[r2SCAN+rVV10] Mo(110) (clean surface), surface Mo atom (bonded to 10 Mo, and to Cl of the adsorbate; level with the adsorbate-free surface's top heavy atom; one of 3 alike) beside the adsorbed product of the step SiH2Cl2 → SiH2Cl* + Cl*, surface coverage 0.89 nm⁻² (remark: the product may have lower forms): minimum bond distance r_min(Mo–Mo) = 2.67 Å, longest Mo–Mo bond = 3.15 Å, Mo–Cl bond length to the adsorbate = 2.57 Å